At the DFT-r2SCAN level, the H–As complex (H$_{\mathrm{i}}$–As$_{\mathrm{Si}}$) in alpha-quartz silica (charge 0, atom: O with 1 H at 0.97 Å and 1 Si at 1.60 Å, 1.0 Å from the defect) shows a Bader charge of O (ground state) of -1.50 e and a change in the Bader charge of O (from the perfect crystal) of 0.12 e.
At the DFT-r2SCAN level, Si at the Hf position (Si$_{\mathrm{Hf}}$) in ordered Hf$_{0.5}$Zr$_{0.5}$O$_2$ (Pc) (polar orthorhombic phase, Hf and Zr in alternate (001) planes, charge 0, atom: O with 1 Si at 1.71 Å, 2 Zr at 2.17 to 2.37 Å and 1 Hf at 2.22 Å, 1.7 Å from the defect) shows a Bader charge of O (ground state) of -1.51 e and a change in the Bader charge of O (from the perfect crystal) of -0.19 e.
At the DFT-r2SCAN level, Au at the In position (Au$_{\mathrm{In}}$) in bixbyite indium oxide (charge 0, on the In site with 6 O at 2.13 to 2.23 Å, atom: O with 1 Au at 1.99 Å and 3 In at 2.22 to 2.25 Å, 2.0 Å from the defect) shows a Bader charge of O (ground state) of -1.10 e and a change in the Bader charge of O (from the perfect crystal) of 0.19 e.
According to DFT-r2SCAN, As on Zr's site in monoclinic ZrO2 (P21/c) (charge +1, atom: O with 3 Zr at 2.05 to 2.11 Å, 3.0 Å from the defect) has a Bader charge of O (ground state) of -1.28 e and a change in the Bader charge of O (from the perfect crystal) of 0.08 e.